[r2SCAN+rVV10] clean (2×2)-reconstructed GaAs(111)B surface, reaction Sb(CH3)3(g) → Sb(CH3)2* + CH3* (dissociative adsorption) at two atoms of one trimer (bare As and bare As), 1.66 nm² surface cell: d(Sb–As) at the TS (bond formed) = 3.65 angstrom, d(C–As) at the TS (bond formed) = 2.39 angstrom, TS bond length of the Sb–C bond that is cleaved = 2.93 angstrom, lower bound on the size of the imaginary frequency along the reaction coordinate at the TS = 421 1/cm